| formula | symmetry | system | method | result |
|---|---|---|---|---|
| PdCuGa | I4mm | - | WC | average DOS within approximately ±0.2 eV of the Fermi level 0.340 states/eV per atom; average vF 9.238 10⁵ m/s |
| Hf6Fe5Co | Immm | (001) surface, 13.2 Å film | r2SCAN meta-GGA | average DOS within approximately ±0.2 eV of the Fermi level 0.565 states/eV per atom; spin polarisation of the electronic states near the Fermi level -2.85 % |